Calculated properties

formula, case, theory, Fermi-surface average of v_F [10⁵ m/s]
dhcp gold, "+1.5% strain along the [0001] axis, no transverse cell relaxation", PW91, 13.07